| Crystal | Symmetry | Case | Method | Remark | Result |
|---|---|---|---|---|---|
| trigonal Ge3Si | P-3m1, trigonal | +2% biaxial strain in the (11-20) plane, other dimensions held | Tersoff (force field) | - | energy difference ΔE with respect to the unstrained lattice 10.53 meV atom⁻¹; average in-plane normal stress (+ tensile, − compressive) 3.677 GPa |
| orthorhombic HfN4TiZr2 | Pmm2, orthorhombic | +1% uniaxial strain along [100] | PET-OMat-S (machine-learned potential) | - | energy difference ΔE with respect to the unstrained lattice 1.422 meV atom⁻¹; uniaxial stress σ (positive in tension) 3.847 GPa |
| GeSb2Te4 | R-3m | +1% biaxial strain in the (0001) plane | PBEsol | - | energy difference ΔE with respect to the unstrained lattice 1.256 meV atom⁻¹; average in-plane normal stress (+ tensile, − compressive) 0.601 GPa |
| rhombohedral CdMgO4Zn2 | R3m, rhombohedral | +0.75% biaxial strain in the (11-20) plane | PBEsol | - | energy difference ΔE with respect to the unstrained lattice 0.679 meV atom⁻¹; average in-plane normal stress (+ tensile, − compressive) 1.422 GPa |
| In2PSb | P-4m2 | +2.4% shear strain between [100] and [001] | LDA | - | energy difference ΔE with respect to the unstrained lattice 1.727 meV atom⁻¹; shear stress τ 0.795 GPa |
| monoclinic AlGaIn2O6 | Cm, monoclinic | -3.6% biaxial strain in the (100) plane, other dimensions held | r2SCAN | doubtful: two programs disagree under PBEsol | energy difference ΔE with respect to the unstrained lattice 36.31 meV atom⁻¹ |
| orthorhombic AsCaIMg | Pmm2, orthorhombic | +1% biaxial strain in the (001) plane | PBEsol | - | energy difference ΔE with respect to the unstrained lattice 0.576 meV atom⁻¹; average in-plane normal stress (+ tensile, − compressive) 0.276 GPa |
| rock-salt scandium(III) nitride | Fm-3m, cubic | +2.4% uniaxial strain along [110] | SCAN | - | energy difference ΔE with respect to the unstrained lattice 6.312 meV atom⁻¹; uniaxial stress σ (positive in tension) 8.778 GPa |
| monoclinic BiCu2S4Sb | P21/m, monoclinic | +1.2% uniaxial strain along [010] | PET-OMat-S+D3(BJ) (machine-learned potential) | - | energy difference ΔE with respect to the unstrained lattice 0.657 meV atom⁻¹; uniaxial stress σ (positive in tension) 0.818 GPa |
| trigonal CdSSeZn | P3m1, trigonal | +2.4% biaxial strain in the (0001) plane, other dimensions held | Stillinger-Weber (force field) | - | energy difference ΔE with respect to the unstrained lattice 13.61 meV atom⁻¹; average in-plane normal stress (+ tensile, − compressive) 3.682 GPa |
| rhombohedral CHfNZr | R3m, rhombohedral | +1% biaxial strain in the (0001) plane | PET-OMAD-S (machine-learned potential) | - | energy difference ΔE with respect to the unstrained lattice 3.322 meV atom⁻¹; average in-plane normal stress (+ tensile, − compressive) 4.389 GPa |
| rock-salt zinc monoxide | Fm-3m, cubic | +1.6% biaxial strain in the (001) plane, other dimensions held | rigid-ion Morse (force field) | - | energy difference ΔE with respect to the unstrained lattice 5.999 meV atom⁻¹; average in-plane normal stress (+ tensile, − compressive) 6.274 GPa |